| Formula | Space group | Theory | Remark | Density of states within about 0.2 eV of the Fermi level [states/eV per atom] | Spin polarisation near the Fermi level [%] | Largest spin moment on one atom [μB] |
|---|---|---|---|---|---|---|
| orthorhombic Y$_{2}$Co$_{2}$Cu | Immm | DFT-HSE06 | doubtful: the cell isn't fully relaxed | 0.499 | -15.91 | 1.741 |